Calculated properties

amorphous Si3N4 with 4.3×10¹⁴ cm⁻² NH2 and 4.3×10¹⁴ cm⁻² NH, reaction Ru(tmm)(CO)3 → Ru(tmm)(CO)2* + CO (Ru(tmm)(CO)3 = tricarbonyl(trimethylenemethane)ruthenium) at a full inhibitor layer of octylphosphonic acid (bound by OctPO3H2 + NH2* → PC8H18O3* + NH3; 4.3 per nm²), surface cell area 1.16 nm², p = 10 Pa | transition-state theory on r²SCAN+rVV10 (remark: not checked against measurements; a structure isn't fully relaxed; energies may be too low, as the slab itself rearranged; from a constrained structure, not a true saddle; its edge-sharing tetrahedra may be unusually reactive; one patch of a glass that a learned potential made; other bonds change too; the slab has a lower form; with estimated vibrations) | log10 of the prefactor of the reaction from the adsorbed state in s⁻¹ (250 °C) 13.5
bare W(110), reaction WOCl4 → WOCl3* + Cl* at a full inhibitor layer of aniline (bound by aniline → C6H6N* + ½ H2; 2.7 per nm²), 1.48 nm² cell | r²SCAN+rVV10 (remark: not checked against measurements) | reaction energy (from the separated reactants to the adsorbed products) -2.26 eV
non-crystalline HfO2 with 6.7 surface OH groups per square nanometer, reaction [C6H6N]* + GaCl3 → Cl* + [C6H6N]GaCl2 at a full inhibitor layer of aniline (bound by aniline + OH* → C6H6N* + H2O; 4.2 per nm²), surface cell area 1.19 nm², p = 10 Pa | transition-state theory on HSE06-D3(BJ)//r²SCAN+rVV10 (remark: not checked against measurements; from a constrained structure, not a true saddle; in the adsorbed product the ligand only bridges to the surface; one patch of a glass that a learned potential made; the top may be a constrained point on the way into the layer; with estimated vibrations) | log10 of the reverse rate constant in s⁻¹ (250 °C) 1.0
clean copper (111) surface, bis(ethylcyclopentadienyl)ruthenium adsorbed on a full inhibitor layer of butyltrihydroxysilane (bound by Si(nBu)(OH)3 → SiC4H11O3* + ½ H2; 5.4 per nm²), less one molecule per cell,, 1.48 nm² supercell | optB88-vdW//r²SCAN+rVV10 (remark: not checked against measurements; the reference layer relaxed to a lower form) | molecular adsorption energy (negative if bound) -0.77 eV
amorphous SiO2 with 4.1 OH per nm², reaction O-H* + Ta(NtBu)(NMe2)3 → O-Ta(NHtBu)(NMe2)3* (Ta(NtBu)(NMe2)3 = (tert-butylimido)tris(dimethylamido)tantalum) at a full inhibitor layer of (dimethylamino)trimethylsilane (bound by SiMe3(NMe2) + H* → SiC3H9* + C2H7N; 2.8 per nm²), 1.45 nm² cell, gas at 10 Pa | transition-state theory on HSE06-D3(BJ)//r²SCAN+rVV10 (remark: not checked against measurements; one patch of a glass that a learned potential made; the slab has a lower form; with estimated vibrations) | log10 of the rate constant of the reaction from the adsorbed state in s⁻¹ (250 °C) -13.7
amorphous WO3 with 4.1 OH per nm² (a model of tungsten's native oxide), carrying the product of O-H* + RuCpEt(CO)2 → O-Ru(C5H5)(CO)2* + C2H6, reaction Ru(C5H5)(CO)2* + H2 → RuH(C5H5)(CO)2* + H* (with that H on an atom that held the fragment, and then RuC7H6O2 leaves to the gas), surface cell area 1.46 nm², p = 10 Pa | transition-state theory on r²SCAN+rVV10 (remark: not checked against measurements; one patch of a glass that a learned potential made; the precursor's own reaction is doubtful) | Arrhenius activation energy of the reaction from the adsorbed state (250 °C) 1.17 eV | log10 of the prefactor of the reaction from the adsorbed state in s⁻¹ (250 °C) 12.4 | log10 of the rate constant of the reaction from the adsorbed state in s⁻¹ (250 °C) 1.1 | log10 of the reverse rate constant in s⁻¹ (250 °C) 2.4 | Arrhenius activation energy of desorption of the gaseous product (250 °C) 0.77 eV | log10 of the prefactor of desorption of the gaseous product in s⁻¹ (250 °C) 18.0
hydroxylated monoclinic ZrO2(-111), with 4.5 bridging OH per nm², reaction C2H5O* + H2 → EtOH + H* at a full inhibitor layer of ethanol (bound by EtOH + OH* → C2H5O* + H2O; 4.5 per nm²), 1.33 nm² cell, gas at 10 Pa | transition-state theory on r²SCAN+rVV10 (remark: this method missed its lab check on layers' densities and losses) | Arrhenius activation energy of the reaction from the adsorbed state (250 °C) 1.30 eV | log10 of the prefactor of the reaction from the adsorbed state in s⁻¹ (250 °C) 11.0 | log10 of the rate constant of the reaction from the adsorbed state in s⁻¹ (250 °C) -1.5 | log10 of the reverse rate constant in s⁻¹ (250 °C) 10.2 | Arrhenius activation energy of desorption of the gaseous product (250 °C) 1.03 eV | log10 of the prefactor of desorption of the gaseous product in s⁻¹ (250 °C) 16.9
bare Rh(111), reaction Hf(NMe2)4 → Hf(NMe2)3* + NMe2* (Hf(NMe2)4 = tetrakis(dimethylamido)hafnium) at a full inhibitor layer of aniline (bound by aniline → C6H6N* + ½ H2; 3.0 per nm²), 0.99 nm² cell | optB88-vdW//r²SCAN+rVV10 (remark: not checked against measurements; an unconfirmed saddle; its electronic state is in doubt; r2SCAN+rVV10's magnetism here may be an artefact; the inhibitors move aside, over an unknown barrier) | transition-state energy (relative to the separated reactants) 0.30 eV | activation barrier (from the adsorbed state) 1.63 eV | shift of the transition-state energy by the inhibitor (inhibited less uninhibited surface, each at its best site) 2.84 eV
H-terminated Si(110) (one H per top-layer Si atom), reaction Si-H* + Hf(NEtMe)4 → Si-Hf(NEtMe)3* + HNEtMe (Hf(NEtMe)4 = tetrakis(ethylmethylamido)hafnium), 1.25 nm² supercell | HSE06-D3(BJ)//r²SCAN+rVV10 (remark: r2SCAN+rVV10 missed its lab check on barriers; a higher saddle may lie on the way) | transition-state energy (relative to the separated reactants) -0.19 eV
amorphous TiO2 with 4.1 OH/nm² after O-H* + Mo(cht)(CO)3 → O-Mo(CO)3(cht·H)*, reaction Mo(CO)3(cht·H)* + H2 → MoH(CO)3* + cht·H2, 1.46 nm² supercell | r²SCAN+rVV10 (remark: not checked against measurements; one patch of a glass that a learned potential made) | activation barrier (from the adsorbed state) 1.16 eV | transition-state energy (relative to the separated reactants) 1.03 eV | reaction energy (from the separated reactants to the adsorbed products) 0.04 eV | reaction energy (from the separated reactants to the separated products) 0.91 eV | reaction energy (from the separated reactants to the separated products, with the surface annealed) 0.25 eV | desorption energy of the gaseous product 0.87 eV
bare Cu(111) versus amorphous HfO2 with 6.7 OH per nm², initial uptake of tetrakis(ethylmethylamido)hafnium with no inhibitor, precursor at 10 Pa | transition-state theory on optB88-vdW//r²SCAN+rVV10 (no better than guessing on published processes) (remark: r2SCAN+rVV10 missed its lab check on sticking probabilities; first steps on ideal surfaces, not a film's selectivity; one patch of a glass that a learned potential made; this approach missed its lab check on selectivity; uptake on Cu(111) may be too high; uptake on HfO2 may be too high) | log10 of the uptake rate on Cu(111) over that on HfO2 (150 °C) 0.0 | log10 of the uptake rate on Cu(111) over that on HfO2 (250 °C) 0.0 | log10 of the uptake rate on Cu(111) over that on HfO2 (350 °C) -0.3
clean β-Mo2N-type tetragonal W2N(001), reaction Ru(tmm)(CO)3 → Ru(tmm)(CO)2* + CO* (Ru(tmm)(CO)3 = tricarbonyl(trimethylenemethane)ruthenium), 1.46 nm² supercell | rev-vdW-DF2//r²SCAN+rVV10 (remark: r2SCAN+rVV10 missed its lab check on barriers; an unconfirmed saddle; its electronic state is in doubt; the adsorbed molecule has a nearly broken bond; the saddle may be that of another motion; the slab has a lower form) | activation barrier (from the adsorbed state) 0.72 eV
clean (001) surface of C54-TiSi2, H2O adsorbed on a full inhibitor layer of ethanol (bound by EtOH → C2H5O* + H*; 5.1 per nm²), 1.57 nm² supercell | r²SCAN+rVV10 (remark: the reference surface relaxed to a lower form; the slab has a lower form) | change in the cell's dipole moment on adsorption (positive if its positive end points outward) -0.23 e Å | change in work function on adsorption 0.27 eV | zero-point correction to the adsorption energy 0.09 eV | harmonic entropy of adsorption (250 °C, 1 bar) -136 J/(mol K)
bare TaN(100), cubic phase, distorted, reaction [C6H6N]* + Hf(NMe2)4 → NMe2* + [C6H6N]Hf(NMe2)3* (Hf(NMe2)4 = tetrakis(dimethylamido)hafnium) at a full inhibitor layer of aniline (bound by aniline → C6H6N* + ½ H2; 3.9 per nm²), less one molecule per cell,, 1.54 nm² supercell | optB88-vdW//r²SCAN+rVV10 (remark: not checked against measurements; from a constrained structure, not a true saddle; its electronic state is in doubt; the ideal slab's distortion is peculiar to this cell; the true top may be higher) | transition-state energy (relative to the separated reactants) 1.69 eV | activation barrier (from the adsorbed state) 2.94 eV
clean molybdenum (110) surface, reaction MoO2Cl2 → MoO2Cl* + Cl* at a full inhibitor layer of (dimethylamino)dimethyl(octyl)silane (bound by SiMe2(nOct)(NMe2) → SiC12H28N* + ½ H2; 2.6 per nm²), surface cell area 1.54 nm², p = 10 Pa | transition-state theory on rev-vdW-DF2//r²SCAN+rVV10 (remark: not checked against measurements; from a constrained structure, not a true saddle; other bonds change too; the adsorbed precursor is ionized, so this holds only at about one per cell; the inhibitors move aside, over an unknown barrier; the top may be a constrained point on the way into the layer; with estimated vibrations) | log10 of the net rate per site in s⁻¹, ignoring competing reactions (250 °C) -7.3 | log10 of the net rate per site in s⁻¹, ignoring competing reactions (400 °C) -5.8 | log10 of the net rate per site in s⁻¹, ignoring competing reactions (550 °C) -4.8
non-crystalline InGaZnO4 with 6.9 surface OH groups per square nanometer, reaction O-H* + HfCp(NMe2)3 → O-Hf(NMe2)3* + CpH (HfCp(NMe2)3 = (cyclopentadienyl)tris(dimethylamido)hafnium), surface cell area 1.16 nm², p = 10 Pa | transition-state theory on rev-vdW-DF2//r²SCAN+rVV10 (remark: this method missed its lab check on sticking probabilities; a higher saddle may lie on the way; crowded by its periodic images; one patch of a glass that a learned potential made; the slab has a lower form) | log10 of the net rate per site in s⁻¹, ignoring competing reactions (150 °C) 4.1 | log10 of the net rate per site in s⁻¹, ignoring competing reactions (250 °C) 4.1 | log10 of the net rate per site in s⁻¹, ignoring competing reactions (350 °C) 4.0 | log10 of the net rate per site in s⁻¹, ignoring competing reactions (450 °C) 4.0
clean TiN(100) surface, reaction MoO2(acac)2 → C10H13MoO6* + H* (by C-H scission, with the H going to the surface's N; MoO2(acac)2 = bis(acetylacetonato)dioxomolybdenum), 1.78 nm² supercell | r²SCAN+rVV10 (remark: this method missed its lab check on barriers; crowded by its periodic images) | transition-state energy (relative to the separated reactants) -4.43 eV
Cu2O(100) with 5.6 bridging OH per nm² (a model of copper's native oxide), carrying the product of O-H* + Ru(dmpd)2 → O-Ru(dmpd)* + Hdmpd, reaction Ru(dmpd)* + H2 → RuH* + Hdmpd, 1.43 nm² supercell | HSE06-D3(BJ)//r²SCAN+rVV10 (remark: not checked against measurements; a bond of the adsorbed molecule is much longer than in the gas; a spin crossing wasn't calculated; the precursor's own reaction is doubtful; the reference surface relaxed to a lower form) | activation barrier (from the adsorbed state) 0.22 eV
clean ruthenium (0001) surface, reaction Cu(dmap)2 → C10H23CuN2O2* + H* (by C-H scission; Cu(dmap)2 = bis(1-dimethylamino-2-propoxo)copper), 1.57 nm² supercell | optB88-vdW//r²SCAN+rVV10 (remark: not checked against measurements; other bonds change too) | reaction energy (from the separated reactants to the adsorbed products) -4.36 eV
Ge(100)-(2×1), with one H on each dimer atom, reaction Ge-H* + MoO2Cl2 → Ge-(MoO2Cl2·H)*, 1.28 nm² cell | r²SCAN+rVV10 | H-Mo distance at the transition state (a bond that the reaction forms) 1.78 Å | O-Ge distance at the transition state (a bond that the reaction forms) 2.15 Å | Ge-H distance at the transition state (a bond that the reaction breaks) 1.86 Å | lower bound on the transition state's imaginary frequency 110 cm-1
Si0.5Ge0.5(100) carrying OH on the Si and H on the Ge of each dimer, alternately on either side of the row, HfCl4 adsorbed, surface cell area 1.22 nm², p = 10 Pa | transition-state theory on r²SCAN+rVV10 (remark: not checked against measurements; one random arrangement of the alloy) | log10 of the equilibrium fractional coverage by the intact molecule, ignoring reactions (250 °C) -2.4
amorphous MoO3 with 4.1 OH per nm² (a model of molybdenum's native oxide), carrying the product of O-H* + Mo(NtBu)2(NMe2)2 → O-Mo(NtBu)2(NMe2)* + HNMe2, reaction Mo(NtBu)2(NMe2)* + H2 → MoH(NtBu)2* + HNMe2, surface cell area 1.46 nm², p = 10 Pa | transition-state theory on r²SCAN+rVV10 (remark: not checked against measurements; from a constrained structure, not a true saddle; one patch of a glass that a learned potential made; with estimated vibrations) | log10 of the net rate per site in s⁻¹, ignoring competing reactions (150 °C) -7.6 | log10 of the net rate per site in s⁻¹, ignoring competing reactions (250 °C) -5.4 | log10 of the net rate per site in s⁻¹, ignoring competing reactions (350 °C) -3.9 | log10 of the net rate per site in s⁻¹, ignoring competing reactions (450 °C) -2.8
clean cobalt (0001) surface, reaction C5H14NSi* → CH3* + C4H11NSi* at a full inhibitor layer of (dimethylamino)trimethylsilane (bound by SiMe3(NMe2) → SiC5H14N* + ½ H2; 2.0 per nm²), 1.47 nm² supercell | r²SCAN+rVV10 | Bader charge of the reacting Si atom at the transition state 2.67 e | Bader charge of the reacting C atom at the transition state -0.68 e | Bader charge of the reacting N atom at the transition state -1.42 e
native cobalt oxide, modelled as wurtzite CoO(0001) with 5.7 bridging OH/nm², reaction [C2H5O]* + Hf(NMe2)4 → NMe2* + [C2H5O]Hf(NMe2)3 (Hf(NMe2)4 = tetrakis(dimethylamido)hafnium) at a full inhibitor layer of ethanol (bound by EtOH + OH* → C2H5O* + H2O; 5.7 per nm²), less one molecule per cell,, surface cell area 1.40 nm², p = 10 Pa | transition-state theory on r²SCAN+rVV10 (remark: not checked against measurements; from a constrained structure, not a true saddle; in the adsorbed product the ligand only bridges to the surface; other bonds change too; with estimated vibrations) | log10 of the reverse rate constant in s⁻¹ (250 °C) 7.2